First-principles data

Boltzmann equation in the hybrid HSE06 run on Mn2FeCr3O8 in R-3m, temperature: 300 (remark: without scattering by spins) finished: average κ_L at 300 K (HSE06, BTE) = 26.35 W m-1 K-1, lowest directional lattice thermal conductivity at 300 K from the Boltzmann transport equation with HSE06 = 26.13 W m-1 K-1, κ_L anisotropy (max/min) at 300 K from the HSE06 phonon BTE = 1.01